First-principles data

PBEsol ΔSCF on r2SCAN+rVV10 geometries gives a C atom (in C4F5; bonded to 2 F and C; 1.9 Å above the adsorbate-free surface's top heavy atom) of reacted hexafluorobutadiene (split into C4F5 (on Si) and F (on Si)) on Si(100)-(2×1) with every dimer capped by one OH and one H, the OH groups aligned on one side of the row (θ = 0.85 nm⁻²) (remark: its lab check passed, but had no case like this; other products may be lower; less sure, as electrons probably drifted into a level that the hole pulls down) a core-level C 1s binding energy (from the vacuum level of the adsorbate-free surface, calibrated to one measured line) of 293.69 eV.
PBEsol ΔSCF on r2SCAN+rVV10 geometries gives a C atom (in C7H12HfNO; bonded to H, 2 C and Hf; one of 5 alike) of the adsorbed product of the step O-Hf(C5H5)(NMe2)2* + H2O → O-Hf(C5H5)(NMe2)(OH)* + HNMe2 (earlier: HfCp(NMe2)3 binds at O-H and loses NMe2 as HNMe2) on surface-hydroxylated m-HfO2(-111) (2.3 OH_t and 2.3 OH_br per nm²) (θ = 0.76 nm⁻²) (remark: its lab check passed, but had no case like this; the product may have lower forms) a core-level C 1s binding energy (from the vacuum level of the adsorbate-free surface, calibrated to one measured line) of 289.93 eV.
PBEsol ΔSCF on r2SCAN+rVV10 geometries predicts that a C atom (in C2H4; bonded to 2 H and C, and to Si of the surface) of reacted C2H4 (inserted into a surface Si-O bond) on a-SiO2 functionalized with OH at 4.1 groups/nm² (θ = 0.69 nm⁻²) (remark: its lab check passed, but had no case like this; one small patch, and a learned potential made the glass; the surface is metastable, as it has a lower form; other products may be lower) has a core-level C 1s binding energy (from the vacuum level of the adsorbate-free surface, calibrated to one measured line) of 290.45 eV.
r2SCAN ΔSCF on r2SCAN+rVV10 geometries predicts that a C atom (bonded to H, N and C, and to Rh of the surface; one of 2 alike) of intact adsorbed pyridine on clean (111) surface of rhodium (θ = 1.01 nm⁻²) (remark: its lab check passed, but had no case like this) has a core-level C 1s binding energy (from the Fermi level, calibrated to one measured line) of 284.81 eV.